Calculated properties

Formula  Case  Functional  a-axis length [angstrom]  Calculated density [g/cm^3]  Mean NN distance [angstrom]  Distance from selenium to the closest atom in its first coordination shell [angstrom]  Maximum first-shell bond length around selenium [angstrom]  Mean transverse strain ε_trans [%]  experiment
cubic CoSe2  +1% [111] uniaxial strain  PBEsol  5.744  7.600  2.370  2.366  2.582  -0.268  unstrained CoSe2 (Pa-3): a = 5.859 Å, density 7.1618 g/cm³ (300 K)